{"formula": "KGaSiSe4", "sg": "I222", "xc": "DFT-HSE06", "computed E_gap [eV]": 2.93}
{"formula": "Fe6Sn23", "sg": "Fm-3m", "case": "(111) surface", "xc": "RPBE", "E_ads(H) from RPBE [eV]": 0.05, "ΔE_ads(OH) at the RPBE level [eV]": 0.28, "energy of adsorption of H minus that of OH using the Hammer–Hansen–Nørskov revised PBE (RPBE) functional [eV]": -0.24}
{"formula": "Hf3PbC2Bi", "sg": "P2/m", "xc": "DFT-r2SCAN", "heat of formation [eV/atom]": -0.76}
{"formula": "PdPt4Au(001) surface", "sg": "C2/m", "xc": "RPBE", "E_ads(C) from RPBE [eV]": 4.40, "ΔE_ads(CH3) at the RPBE level [eV]": 0.96, "energy of adsorption of C minus that of CH3 using the Hammer–Hansen–Nørskov revised PBE (RPBE) functional [eV]": 3.44}
{"formula": "Ti13Ir8Sn3O3", "sg": "R-3m", "case": "(0001) surface", "xc": "DFT-r2SCAN", "surface energy γ [J/m^2]": 1.58}
{"formula": "La3MnSi5", "sg": "Fdd2", "xc": "DFT-r2SCAN", "compression modulus [GPa]": 84}
{"formula": "Hf7AgGa2", "sg": "P4/mmm", "case": "(001) surface", "xc": "DFT-r2SCAN", "surface energy γ [J/m^2]": 1.53}
{"formula": "Ba2MgAl5Si2", "sg": "P-4m2", "xc": "DFT-r2SCAN", "surface energy γ of the lowest-energy face in its most stable termination [J/m^2]": 0.69}